Calculations on FeGeSb$_2$Ti$_4$ (I4/mcm) (nonmagnetic calculation) with r²SCAN yield a calculated band gap of 0.00 eV.

With r²SCAN, we obtain for LiZnP (F-43m) a density of 3.77 g/cm³ and a cohesive energy of 2.66 eV/atom.

Calculations on InAlCl4 (Pnma) with r²SCAN+rVV10 yield a density of 2.78 g/cm³, an energy above competing phases of -34 meV/atom and a cohesive energy of 3.55 eV/atom.

Calculations on Cs2RbCrF6 (Fm-3m) with r²SCAN yield a magnetic moment of 0.30 μB/atom.

Calculations on CuTaNbSe4 (P2/m) with r²SCAN+rVV10 yield a volume of 19.3 Å³/atom.

With PBE, we obtain for Sn$_2$V (Fddd) a formation energy of -0.05 eV/atom.

Calculations on BaMg$_2$P$_2$ (I4/mmm) (element: Ba) with r²SCAN, harmonic yield a lowest optical phonon at Γ (negative if imaginary) by r2SCAN of 57 cm⁻¹, a highest phonon at Γ without the LO shift by r2SCAN of 352 cm⁻¹, a lowest phonon among the waves that double the cell (negative if imaginary) by r2SCAN of 28 cm⁻¹, a most imaginary phonon (negative, or 0 if there is none) by r2SCAN of 0 cm⁻¹, a top of the phonon spectrum by r2SCAN of 391 cm⁻¹ and a mean phonon frequency by r2SCAN of 210 cm⁻¹.

With r²SCAN, we obtain for ClCr$_2$Se$_2$ (Pnma) a magnetic moment of 1.40 μB/atom.

With r²SCAN, we obtain for CsCaCrF6 (F-43m) a volume of 16.7 Å³/atom.

Calculations on Ir$_3$LaZn$_4$ (P4/mmm) with PBE yield a density of 10.92 g/cm³, an energy above competing phases of 114 meV/atom, a cohesive energy of 4.11 eV/atom and a states at Fermi level of 0.35 per eV per atom.

Calculations on K2SiSe4 (C2/m) with r²SCAN+rVV10 yield a magnetic moment of 0.00 μB/atom.

Calculations on F$_6$PtRu (R$\bar{3}$) with r²SCAN linear response yield a magnon bandwidth by linear response of 136 meV, a Curie-Weiss temperature by linear response of -227 K and a magnon speed by linear response of 37.8 km/s.

Calculations on Be$_4$FeNi (P4/mmm) with r²SCAN yield a magnetic moment of 0.41 μB/atom.

With r²SCAN+D3, we obtain for AgITe$_3$ (Pmna) a formation energy of -0.11 eV/atom.

With PBEsol, we obtain for In$_6$Rh (Pmn2$_1$) a volume of 23.7 Å³/atom.

Calculations on ordered WTe$_{1.5}$S$_{0.5}$ (Pm) with HSE06 yield a calculated band gap of 1.23 eV.

Calculations on Li2ThSe3 (R-3) with HSE06 yield a calculated least direct gap of 2.98 eV.

Calculations on NaO$_2$Tl (R$\bar{3}$m) with HSE06 yield a calculated band gap of 1.84 eV.

Calculations on MgNi$_2$Sc (Fm$\bar{3}$m) with r²SCAN yield a formation energy of -0.30 eV/atom.

With r²SCAN, we obtain for C15 NaPt$_2$ (Fd$\bar{3}$m) a shear modulus of 73 GPa and a Young's modulus of 185 GPa.

With HSE06, we obtain for CsCu$_3$P$_2$ (P6$_3$/mmc) a calculated band gap of 0.71 eV.

Calculations on CsNdTe$_2$ (P6$_3$/mmc) with PBE (remark: 4f moments left out) yield a magnetic moment of 0.00 μB/atom.

Calculations on Br$_3$CrK (Pnma) with r²SCAN+rVV10 yield a volume of 27.5 Å³/atom.

Calculations on K$_3$S$_2$Se (P31m) with DD-RSH-CAM with spin-orbit coupling yield a calculated excess of the least direct gap over the band gap by DD-RSH-CAM of 0.46 eV.